DFT results

crystal, system, method, remark, log10 of the forward rate constant in s⁻¹ (200 °C), log10 of the forward rate constant in s⁻¹ (300 °C), log10 of the forward rate constant in s⁻¹ (400 °C), "log10 of the backward rate constant in s⁻¹ (300 °C, per site at unit coverages)", log10 of the reaction probability per collision from the gas (300 °C)
CH₃CCH* → CH₂CCH* + H* on Mo(110), -, harmonic transition-state theory on RPBE//rev-vdW-DF2, -, 6.0, 7.2, 8.1, 8.2, 0.0
the reaction AlH2(hfac)* → AlH2* + hfac* on Ru(0001), hfac: hexafluoroacetylacetonate, harmonic transition-state theory on r2SCAN+rVV10//rev-vdW-DF2, the same calculation in rev-vdW-DF2 missed its lab check on barriers, -0.3, 2.0, 3.7, 9.7, 0.0